Calculated properties

CuLaP [No. 109] was studied in r2SCAN+SOC, where its formation energy equals -1.12 eV/atom. Sn2SrCa2O7 [No. 139] was studied in BEEF-vdW, where its formation energy equals -2.35 eV/atom. NbZrCN [No. 123] was studied in PET-OMAD-S (machine-learned potential), where its formation energy equals -1.26 eV/atom. GaZrSe [No. 129] was studied in DFT (PBEsol), where its formation energy equals -1.02 eV/atom. Within PET-OMAD-S (machine-learned potential), PdHf2Mg2 [No. 139] is found to have a formation energy of -0.18 eV/atom. Within r2SCAN meta-GGA, MgNaP [No. 166] is found to have a formation energy of -0.75 eV/atom. Within DFT (PBEsol), Mg3PdGa2Al3 [P-62m] is found to have a formation energy of -0.33 eV/atom. K3RbCl4 [Cmmm] was studied in DFT (PBEsol), where its formation energy equals -2.00 eV/atom. WTiNaKN4 [No. 82] was studied in HSE06 hybrid DFT, where its formation energy equals -0.79 eV/atom. PtB [P-3m1] was studied in LAK (remark: doubtful: it includes the strain energy of another functional's geometry), where its formation energy equals -0.20 eV/atom. Ga3IrSr [No. 107] was studied in r2SCAN meta-GGA, where its formation energy equals -0.56 eV/atom. Within HSE06 hybrid DFT, AlNiCoTi [No. 216] (remark: doubtful: it includes the strain energy of another functional's geometry) is found to have a formation energy of -0.75 eV/atom. Within WC, Au2ZrP2 [P-3m1] is found to have a formation energy of -0.40 eV/atom. Within MS2, SnZnRb2Te4 [No. 121] (remark: doubtful: it includes the strain energy of another functional's geometry) is found to have a formation energy of -0.66 eV/atom. Bi2LaLi2Na [No. 164] was studied in DFT (PBEsol), where its formation energy equals -0.73 eV/atom. Within HSE06 hybrid DFT, Zn2Ca2SrP4 [No. 12] is found to have a formation energy of -0.93 eV/atom.